Formula  System  Functional  Remark  C-H separation at the saddle point for the dissociating bond [angstrom]  Absolute value of the transition-state imaginary frequency, frozen slab [1/cm]  net atomic Bader charges summed over the adsorbate in the transition state [e]  ΔZPE‡ (forward) [eV]
reaction Ru(cymene)(tmm)* → Ru(cyclo[C(CH(CH3)2)CHCHC(CH2)CHCH])(tmm)* + H* on Ru(0001) precovered with 10.1 H per nm²  1.59 nm² cell, cymene: p-cymene, tmm: trimethylenemethane  rev-vdW-DF2  the search may have missed a lower arrangement of the layer  1.44  883  -0.09  -0.13